Crystal & Symmetry & Method & Formation energy [eV per atom] \\
\hline
ZnSb2O6 & P42/mnm & DFT-LDA & -1.72 \\